| Compound | Space group | Theory | Remark | Calculated E_gap [eV] |
|---|---|---|---|---|
| triclinic Al4 O11 Sc4 | P1 | HSE06 | - | 2.6 |
| Nb2Fe3Ir | P63/mmc | r²SCAN | - | 0.0 |
| KSrNb2O6 | P4/mmm | r²SCAN+rVV10 | - | 0.0 |
| orthorhombic N2 Nb3 | Immm | HSE06 | - | 0.0 |
| Hg3GeI2 | Cmce | HSE06 | - | 1.5 |
| monoclinic lithium dysprosium double tungstate (LiDyW2O8) | P2/c | HSE06 | 4f levels left out | 5.2 |
| orthorhombic gallium antimonate (GaSbO4) | Cmmm | HSE06 | - | 3.2 |
| triclinic Cu3 Li2 | P-1 | r²SCAN | - | 0.0 |